Simulation summary

| Formula | Space group | System | Theory | Average nearest-neighbor distance [angstrom] | z<sub>max</sub> − z<sub>min</sub> of the slab's atomic positions [angstrom] | Minimum nearest-neighbour distance [angstrom] |
|---|---|---|---|---|---|---|
| (11-20) Hf<sub>3</sub>N<sub>2</sub> surface | R3m | 6.4 Å film | DFT-PBE | 2.107 | 4.804 | 2.022 |
| HfSiO4 | Cmmm | (010) surface, 6.5 Å film | DFT-PBEsol | 1.826 | 5.860 | 1.725 |
| TaNbC2 | R-3m | (11-20) surface, 6.3 Å film | DFT-PBEsol | 2.122 | 4.712 | 2.066 |
| (11-20) Al<sub>2</sub>Ti<sub>4</sub>CN surface | P-3m1 | 7.6 Å film | DFT-PBE | 2.215 | 6.040 | 1.949 |